Simulation summary

Mo₃Sn [P4/mmm, no. 123], at the lattice parameters of Ta₃Sn by PBEsol → density of states within about 0.2 eV of the Fermi level 1.185 states/eV per atom, mean Fermi velocity 3.247 10⁵ m/s, Drude plasma energy (mean over directions) 4.994 eV, Drude plasma energy (in the basal plane) 5.078 eV, Drude plasma energy (along c) 4.822 eV, resistivity times mean free path, ρλ (mean over directions) 7.859 10⁻¹⁶ Ω m²
TiRhAg₂ [I4/mmm, no. 139], at a pressure of 4.5 GPa by HISS → density of states within about 0.2 eV of the Fermi level 0.323 states/eV per atom, mean Fermi velocity 5.030 10⁵ m/s
K2NaPO4 [I-4] by RS-DDH → computed band gap 8.06 eV
NaTe [R3m, no. 160] by M06-2X → computed smallest direct gap 3.245 eV